r2SCAN on HSE06 geometries predicts that the titanium–nitrogen complex (Ti_Hf–N_i) in baddeleyite-type hafnium dioxide (charge 0, spin 1/2, about C1 symmetry, nucleus: Hf with 6 O at 2.03 to 2.25 Å and 1 N at 2.24 Å, 2.24 Å from the atom with the most spin) (remark: hardly checked against measurements for such a metal; this charge is never the stable one; the isotropic part lacks core polarization) has an isotropic component of the ¹⁷⁷Hf hyperfine tensor of 15.0 MHz and an axial part (A∥ − A_iso)/2 of the ¹⁷⁷Hf hyperfine tensor of 2.10 MHz.